Al$_{3}$NiRuIr (space group P3m1, no. 156)
functional: DFT-PBE
average DOS within approximately ±0.2 eV of the Fermi level: 0.402 states/eV per atom

ZnSe$_{2}$ (space group P6$_{3}$/mmc, no. 194)
functional: PBE+D3(BJ)
remark: doubtful
average DOS within approximately ±0.2 eV of the Fermi level: 0.706 states/eV per atom

NbSi$_{3}$C$_{2}$Ge$_{2}$ (space group Amm2, no. 38), external pressure of 2.5 GPa
functional: DFT-PBE
average DOS within approximately ±0.2 eV of the Fermi level: 0.320 states/eV per atom

SnAs$_{2}$Te$_{4}$ (space group I$\bar{4}$m2, no. 119)
functional: DFT (LDA)
average DOS within approximately ±0.2 eV of the Fermi level: 0.604 states/eV per atom